DFT results

## PbLaSOCl (space group #6)
r²SCAN+rVV10 results
effective mass of electrons: 0.98 m₀